DFT results

(1 1 1) diamond cubic Si surface in Fd-3m, 9.5 Å layer with hydrogen surface passivation
functional: DFT (r2SCAN)
electron affinity: 3.62 eV

Mg2SnGeO6 in R3, neutral Ge vacancy, 40-atom cell
functional: DFT-PBEsol
total spin moment per cell: 4.001 Bohr magnetons
max. atomic spin moment m_s: 0.462 Bohr magnetons

Zr3WO8 in P-4m2
functional: DFT-PBEsol
electronic density of states near the Fermi level (within about 0.4 eV): 0.298 states/eV per atom

tetragonal TlGaTe2 in I4/mcm
functional: DFT (r2SCAN)
C44: 13.52 GPa
Poisson's ratio ν_H in the Hill approximation: 0.266
longitudinal wave speed c_L in a polycrystal: 2.482 km s⁻¹
transverse acoustic velocity v_T in polycrystalline form: 1.401 km s⁻¹
Debye temperature (elastic): 146.6 K
measured: Debye temperature 155 K (TlSe type)

tetragonal TlGaSe2 in I4/mcm
functional: PW91
remark: doubtful: it includes the strain energy of another functional's geometry
E_form: -0.55 eV atom⁻¹

zinc-blende AlAs in F-43m, (110) surface, 16.2 Å film
functional: PBE+D4
calculated band-gap energy: 1.03 eV
measured: bulk AlAs (zincblende, F-43m): band gap 2.15 eV (300 K, indirect)

(0001) alpha-Ga2O3 surface, t_film = 4.5 Å
functional: PBE+D3(BJ)
valence band maximum below the vacuum level: 6.19 eV

BaCa2PAs in P4mm, Te substituting for P, 1 in 6
functional: PET-OMat-S+D3(BJ) (machine-learned potential)
energy of substitution: -0.07 eV

W2Mo2S3Se5 in P3m1, V substituting for Mo (next to 6 Se), 1 in 6
functional: PBE+D3(BJ)
remark: doubtful: the moment doesn't fit the electron count, so bands are partly filled on this k-mesh
calculated maximum bandgap in the neighbourhood of the Fermi energy: 0.274 eV
calculated HOMO-LUMO gap: 0.000 eV

orthorhombic MgZn3F8 in Immm, neutral vacancy on the fluorine sublattice (site 1 of 3), pure-element reservoirs, 36-atom supercell
functional: SevenNet-0 (machine-learned potential)
E_form: 4.39 eV

beta-RuP4 in P-1, neutral ruthenium on the phosphorus site (site 1 of 6), supercell size: 30 atoms
functional: HSE06@PBE
calculated maximum bandgap in the neighbourhood of the Fermi energy: 0.835 eV
calculated HOMO-LUMO gap: 0.835 eV
total spin moment per cell: 0.996 Bohr magnetons
max. atomic spin moment m_s: 0.480 Bohr magnetons
measured: undoped RuP4 (h, triclinic, P-1): band gap 0.64 eV (powder, 400 to 550 K, thermal gap, twice the resistivity activation energy, resistivity vs temperature)

Hf2ZrNbO8 in Amm2
functional: DFT-PBEsol
remark: doubtful
electronic density of states near the Fermi level (within about 0.4 eV): 0.304 states/eV per atom